Task: estimate the DFT (r2SCAN) result for an O atom (bonded to 1 In and 2 Ga; 2.46 Å from the defect) at an O vacancy holding one H (charge +1; as H on metal; the missing O was bonded to 3 In and 1 Ga; nearest metals In at 2.2 Å, Ga at 2.3 Å, In at 2.3 Å, In at 2.7 Å and Ga at 3.6 Å) in amorphous InGaZnO4 (a-InGaZnO4) (remark: such values missed their lab check; a learned potential made the glass).
Answer: quadrupole coupling C_Q of ¹⁷O 4.47 MHz and field-gradient asymmetry η 0.79